single Ag adatom on a pseudomorphic Ag monolayer on W(110); RPBE (remark: the same calculation in r2SCAN+rVV10 missed its lab check on metal adatoms; the clean slab's structure differs between functionals; the added element's arrangement is assumed); adsorption energy from the free atom (negative if bound) -1.771 eV
one Cu adatom on the Ir(111) surface biaxially compressed by 1.5%; RPBE (remark: the same calculation in r2SCAN+rVV10 missed its lab check on metal adatoms); adsorption energy from the free atom (negative if bound) -2.717 eV
P/Cu(100) (single adatom); RPBE (remark: not checked against measurements); adsorption energy from the free atom (negative if bound) -4.046 eV
a single Co adatom on Co(0001) with a quarter monolayer of N; RPBE (remark: the same calculation in r2SCAN+rVV10 missed its lab check on metal adatoms; the added element's arrangement is assumed); adsorption energy from the free atom (negative if bound) -3.266 eV
lone cobalt adatom on a pseudomorphic Au monolayer film on Ru(0001); PBEsol (remark: the same calculation in r2SCAN+rVV10 missed its lab check on metal adatoms; the added element's arrangement is assumed); adsorption energy from the free atom (negative if bound) -2.951 eV
Hf/Ta(110) (single adatom); RPBE (remark: the same calculation in r2SCAN+rVV10 missed its lab check on metal adatoms); adsorption energy from the free atom (negative if bound) -5.363 eV
single C adatom on a MoS2 monolayer; HSE06+D3(BJ)//r²SCAN+rVV10 (remark: not checked against measurements; the adatom is metastable, as it's lower once it enters or rearranges the surface); adsorption energy from the free atom (negative if bound) -2.414 eV
a single Ge adatom on bare Si(100), with buckled dimers (p(2×2)); r²SCAN+rVV10 (remark: not checked against measurements; probably depends on the cell's size); adsorption energy from the free atom (negative if bound) -3.858 eV
a single Ir adatom on Mo(110) under 3% of biaxial tension; RPBE (remark: the same calculation in r2SCAN+rVV10 missed its lab check on metal adatoms); adsorption energy from the free atom (negative if bound) -6.757 eV
isolated Cl atom adsorbed on a bare, distorted cubic TaN(100) slab; RPBE (remark: not checked against measurements; the program warned about an electronic state; a soft, vacancy-free slab, unlike the real crystal); adsorption energy from the free atom (negative if bound) -3.929 eV
single Ag adatom on the Ag(111) surface; PBEsol (remark: the same calculation in r2SCAN+rVV10 missed its lab check on metal adatoms); adsorption energy from the free atom (negative if bound) -2.339 eV
a single Co adatom on 4H-SiC(0001), with one H on each top Si atom; PBEsol (remark: the same calculation in r2SCAN+rVV10 missed its lab check on metal adatoms); adsorption energy from the free atom (negative if bound) -3.664 eV